Simulation summary

Crystal & Space group & Case & Functional & Remark & Result \\
\hline
Hf$_4$CN$_3$ & #166 & - & PBEsol & - & density of states within about 0.2 eV of the Fermi level 0.266 states/eV per atom \\
ordered W$_{0.5}$Mo$_{0.5}$Si$_2$ & #67 & (110)-oriented surface, d$_{slab}$ = 3.9 Å & PBEsol & - & density of states within about 0.2 eV of the Fermi level 0.525 states/eV per atom \\
Au$_2$Cu & #164 & (0001)-oriented surface, d$_{slab}$ = 13.2 Å & LDA & doubtful: the k-mesh, or the interpolation on it, may be too coarse & density of states within about 0.2 eV of the Fermi level 0.288 states/eV per atom \\
CuAuSn & I4/mmm & (100) surface, 8.1 Å film & LDA (VWN) & doubtful: the k-mesh, or the interpolation on it, may be too coarse & density of states within about 0.2 eV of the Fermi level 0.330 states/eV per atom \\
RbFe$_2$Bi$_2$ & #139 & (101)-oriented surface, d$_{slab}$ = 10.5 Å & PBE & - & density of states within about 0.2 eV of the Fermi level 0.564 states/eV per atom; spin polarisation near the Fermi level -11.82 %; largest spin moment on one atom 2.655 μB \\
PdPt$_3$ & #221 & - & PBE & - & density of states within about 0.2 eV of the Fermi level 1.819 states/eV per atom; mean Fermi velocity 3.069 10⁵ m/s \\
211 MAX phase vanadium aluminum carbide & - & - & PBE & - & density of states within about 0.2 eV of the Fermi level 0.572 states/eV per atom \\
CuZn & #166 & (11$\bar{2}$0)-oriented surface, d$_{slab}$ = 6.5 Å & LDA & - & density of states within about 0.2 eV of the Fermi level 0.411 states/eV per atom \\
MnP-type platinum monogermanide & #62 & (010)-oriented surface, d$_{slab}$ = 9.2 Å & PBE & - & density of states within about 0.2 eV of the Fermi level 0.451 states/eV per atom \\
PdAl$_2$ & - & slab model of the (111) surface, around 14 angstroms thick, outermost aluminum swapped out for cadmium & rev-vdW-DF2 & doubtful & density of states within about 0.2 eV of the Fermi level 0.455 states/eV per atom \\
TiOCl (titanium(III) oxychloride) & #59 & 2D sheet, 2-layer-thick film & LDA & - & density of states within about 0.2 eV of the Fermi level 0.505 states/eV per atom \\
TiSSe & #156 & 2D sheet, 4-layer-thick film & PBE+D3(BJ) & - & density of states within about 0.2 eV of the Fermi level 0.240 states/eV per atom \\
VB2 & - & (11-20) film, about 8 Å thick, with Cr for the outermost V & PBE & - & density of states within about 0.2 eV of the Fermi level 0.498 states/eV per atom; spin polarisation near the Fermi level 46.91 %; largest spin moment on one atom 1.241 μB \\
Nb$_3$B$_2$ & #127 & (100)-oriented surface, d$_{slab}$ = 6.2 Å & r²SCAN+rVV10 & - & density of states within about 0.2 eV of the Fermi level 0.776 states/eV per atom \\
GdFe$_2$Sb$_2$ & #139 & - & PBE & - & density of states within about 0.2 eV of the Fermi level 0.768 states/eV per atom; spin polarisation near the Fermi level -51.55 %; largest spin moment on one atom 6.847 μB \\
W (tungsten) & - & slab model of the (001) surface, approximately 14 Å thick & r²SCAN & - & density of states within about 0.2 eV of the Fermi level 0.730 states/eV per atom \\